Crystal; Space group; System; Method; Remark; Result
CoNi5Cu4 intermetallic; P4/mmm; under uniaxial strain of -2.4% in the [100] direction; vdW-DF-C09; doubtful: the average over energy may be far from the value at the Fermi level itself, and can even change the other way; electronic DOS in a window of about ±0.2 eV centered on the Fermi energy 1.084 states/eV per atom
sodium lithium yttrium phosphide NaLi2YP2; P-3m1; -; r2SCANh; -; calculated energy band gap 1.2 eV
titanium platinum silicide Ti3PtSi4; Pm; -; LDA; doubtful: it includes the strain energy of another functional's geometry; formation enthalpy -0.7 eV atom⁻¹
C8H6ClN; P-1; -; SOGGA11; doubtful: it includes the strain energy of another functional's geometry; formation enthalpy 0.0 eV atom⁻¹
gadolinium copper sulfide Gd2Cu2S5; P42/m; -; r²SCAN; -; lowest q = 0 optical phonon frequency ν_opt (minus sign if imaginary) 41.00 cm^-1
CuBa2O2F2; I4/mmm; P = 2 GPa; r²SCAN; -; electronic DOS in a window of about ±0.2 eV centered on the Fermi energy 0.104 states/eV per atom
Mg2Ir2Ga3 intermetallic; C2/m; -2.4% biaxial strain parallel to (001); r²SCAN; doubtful; elastic strain energy 9.215 meV/atom
Co2InAg3Au4 intermetallic; Amm2; -; WC; not the ground state; net spin moment 0.4 μB/atom